{"compound": "Co4Al3Ge", "space_group": "P4/mmm, no. 123", "system": "-3% biaxial (001) strain at constant perpendicular cell length", "method": "DFT (PBEsol)", "mean nearest-neighbour distance [Å]": 2.390, "shortest bond length from Co to its first coordination sphere [Å]": 2.383, "longest Co bond length in the first coordination shell [Å]": 2.873}